First-principles data

Task: estimate the r²SCAN result for Se on the As site in chromium diarsenide (Pnn2, #34) (1 out of 24).
Answer: cell length a 5.383 Å, unit-cell parameter b 6.352 Å, c lattice constant 3.136 Å, doped-site bond distance d_avg, averaged over the 4 nearest neighbours 2.501 Å and relative variation of the volume per atom 0.690 %

Q: What does PBEsol give for a neutral Zn antisite on the Ti site in Al3ZnTi2 (P6_3/mmc, #194) (36 atoms per supercell, pure elements as reference)?
A: The formation energy E_f is 1.60 eV.

Task: estimate the HSE12 result for the (110) BiCaO2I surface (Cmcm, #63) (10.5-Å-thick slab).
Answer: calculated min. direct gap 4.415 eV

Task: estimate the r²SCAN result for PdSr3Ba (I4mm, #107).
Answer: cell length a 6.147 Å, c lattice constant 12.69 Å, theoretical density 3.510 g/cm^3, average distance from each atom to its closest neighbor 3.042 Å and minimum nearest-neighbour distance 2.996 Å

Q: What does r²SCAN give for Mn on the In site in hexagonal indium mononitride (12.5% Mn-doped)?
A: The calculated HOMO-LUMO gap is 0.000 eV.

Task: estimate the HSE06 result for Bi on the Se site in a sheet of ordered SnS1.5Se0.5 (1 out of 6) (remark: doubtful).
Answer: conduction band minimum below the vacuum level 5.65 eV

Task: estimate the PBEsol result for the (010) surface of Rb2HOCl (P21/m) (6.6 Å film).
Answer: conduction band minimum below the vacuum level 1.26 eV

Task: estimate the PBEsol result for a neutral missing Se atom (site 1 of 3) in NaPSe3 (P-1, #2) (30 atoms per supercell, pure elements as reference).
Answer: formation energy E_f 0.97 eV

Task: estimate the LDA result for Al4PbV7C4 (Cm, #8) (dopants far apart).
Answer: average DOS within approximately ±0.4 eV of the Fermi level 0.625 states/eV per atom

Q: What does HSE06 give for Sn on the Ga site (site 4 of 4) in Al2Ga4P3Sb3 (P3m1, #156) (1 out of 12)?
A: The calculated HOMO-LUMO gap is 0.000 eV.

Task: estimate the PBEsol result for Sc on the Ta site in Ir2TaZrSi2 (P2_1/m, #11) (1 out of 4).
Answer: substitution energy -0.90 eV

Task: estimate the r²SCAN result for the (0001) Ta3Te4 surface (P6_3/m, #176) (3.6-Å-thick slab).
Answer: surface energy σ 0.41 J/m2

Q: What does BEEF-vdW give for vanadium on the Ti site in K2HTiF7 (P2_1/m, #11) (1 out of 4) (remark: doubtful: it includes the strain energy of another functional's geometry)?
A: The substitution energy is 2.87 eV.

Q: What does MACE-MPA-0+D3(BJ) (machine-learned potential) give for Al3PAs2 (Imm2, #44)?
A: The cell volume per atom is 21.8 Å^3/atom.

Task: estimate the vdW-DF-C09 result for Nb on the Hg site in stannite HgCu2GeS4 (I-42m, #121) (1 out of 5) (remark: doubtful: it includes the strain energy of another functional's geometry).
Answer: substitution energy 0.18 eV

Q: What does PBEsol give for Ga2Sc2La (I4/mmm, #139)?
A: The minimum optical phonon frequency ω_min at the Γ point (imaginary modes negative) is 107.2 cm-1.